{"compound": "F4LiSnTl", "space_group": "P2_1/m", "method": "DFT-r2SCAN", "hull distance [meV/atom]": 64, "crystal binding energy relative to isolated atoms [eV per atom]": 3.93, "theoretical density [g/cc]": 5.67, "ΔEf with SOC [eV per atom]": -2.410}
{"compound": "Cu3Ge4La2Pd", "space_group": "P-4m2", "method": "DFT-r2SCAN", "average Bader volume of La [Å3]": 21.5, "average Bader volume of Pd [Å3]": 19.7, "average Bader volume of Cu [Å3]": 14.9, "average Bader volume of Ge [Å3]": 19.3}
{"compound": "ordered Mg0.25Cd0.75SeO3", "space_group": "P-1", "method": "r2SCAN shifted to the HSE06 gap", "refractive index n for 589 nm light polarised at 40° to the c axis": 1.84, "index of refraction at 10° to the a-axis for a wavelength of 589 nm": 1.87, "refractive index at 589 nm for light polarized at 24° to b": 1.91}
{"compound": "Dy2O11Te4", "space_group": "C2/c", "method": "DFT-r2SCAN", "valence-band separation Ev1 − Ev2 [eV]": 0.15}
{"compound": "Fe2NiSe4", "space_group": "C2/m", "method": "DFT-r2SCAN", "N_3d(EF) of Ni in states/(eV·Ni atom)": 0.35, "N_3d(EF) of Fe in states/(eV·Fe atom)": 0.34, "N_4p(EF) of Se in states/(eV·Se atom)": 0.31}
{"compound": "AsAuSe", "space_group": "Cm", "method": "DFT-HSE06", "calculated band gap [eV]": 0.00}
{"compound": "Hf2ZrCo", "space_group": "Cmcm", "method": "DFT-r2SCAN", "DOS at EF with SOC [per eV per atom]": 1.10, "cohesive energy Ec including the spin-orbit interaction [eV per atom]": 5.72}
{"compound": "Ga2GeTe4", "space_group": "I-42m", "method": "r2SCAN+rVV10", "V/N [A^3/atom]": 32.6}
{"compound": "In2OSc4", "space_group": "I4/mmm", "method": "DFT-r2SCAN", "interband imaginary permittivity ε″ at 3 eV": 12, "interband imaginary permittivity ε″ at 5 eV": 8.3}
{"compound": "Eu2I2Se", "space_group": "R-3m", "method": "r2SCAN+rVV10", "formation enthalpy [eV per atom]": -2.03}
{"compound": "AuNiSn2", "space_group": "P-3m1", "method": "DFT-r2SCAN", "V/N [A^3/atom]": 19.5}
{"compound": "C2CuN3", "space_group": "Cmcm", "method": "r2SCAN+rVV10", "average electron effective mass [m_e]": 0.38}
{"compound": "SrMn3I8", "space_group": "R-3m", "method": "r2SCAN+U+rVV10", "first-neighbor distance r(Mn–I) [Å]": 2.95, "first-neighbor distance r(Sr–I) [Å]": 3.18}
{"compound": "CrGeRh2", "space_group": "I4/mmm", "method": "DFT-r2SCAN", "calculated band gap [eV]": 0.00}
{"compound": "AgGa", "space_group": "P-6m2", "method": "DFT-r2SCAN", "spectral reflectance R(λ) at 450 nm [%]": 76, "spectral reflectance R(λ) at 550 nm [%]": 81, "spectral reflectance R(λ) at 633 nm [%]": 82, "spectral reflectance R(λ) at 650 nm [%]": 82}
{"compound": "Br7Hg2Rb3", "space_group": "Cmmm", "method": "r2SCAN+rVV10", "V/N [A^3/atom]": 34.4}
{"compound": "Br2IrTh2", "space_group": "R-3m", "method": "r2SCAN+rVV10", "spectral reflectance R(λ) at 450 nm [%]": 25, "spectral reflectance R(λ) at 550 nm [%]": 22, "spectral reflectance R(λ) at 633 nm [%]": 22, "spectral reflectance R(λ) at 650 nm [%]": 23}
{"compound": "Rh2UZn20", "space_group": "Fd-3m", "method": "DFT-r2SCAN", "m(U) [μ_B]": 2.35, "m(Rh) [μ_B]": -0.04}
{"compound": "RhAu7", "space_group": "Fm-3m", "method": "DFT-r2SCAN", "interband imaginary permittivity ε″ at 0.5 eV": 60, "interband imaginary permittivity ε″ at 0.75 eV": 55, "interband imaginary permittivity ε″ at 1 eV": 53, "interband imaginary permittivity ε″ at 1.25 eV": 52, "interband imaginary permittivity ε″ at 1.5 eV": 38, "interband imaginary permittivity ε″ at 2 eV": 14}
{"compound": "Cl6Cr2Cs", "space_group": "P-31m", "method": "DFT-HSE06", "maximum absolute site-projected moment within Cr spheres [μ_B]": 3.16}
{"compound": "CuInO6Te", "space_group": "P4_2nm", "method": "DFT-r2SCAN", "C11 [GPa]": 227, "C12 [GPa]": 160, "C13 [GPa]": 123, "C33 [GPa]": 378, "C44 [GPa]": 83.0, "C66 [GPa]": 155}
{"compound": "B2CaNi7Sr2", "space_group": "R-3m", "method": "DFT-r2SCAN", "first-neighbor distance r(Ni–B) [Å]": 1.99, "Ni–Ni nearest-neighbor distance [Å]": 2.50, "first-neighbor distance r(Ca–Ni) [Å]": 2.92, "first-neighbor distance r(Sr–Ni) [Å]": 3.03}
{"compound": "CHfLiO7P", "space_group": "Pmn2_1", "method": "DFT-r2SCAN", "formation enthalpy [eV per atom]": -2.53}
{"compound": "MnRb3S8Sc3", "space_group": "R-3m", "method": "r2SCAN+rVV10", "rubidium 4p occupation number per atom": 6.0, "mean energy of the filled rubidium 4p states measured from the valence band edge [eV]": -10.73, "manganese 3d occupation number per atom": 5.3, "mean energy of the filled manganese 3d states measured from the valence band edge [eV]": -3.32, "scandium 3d occupation number per atom": 1.6, "sulfur 3p occupation number per atom": 4.9}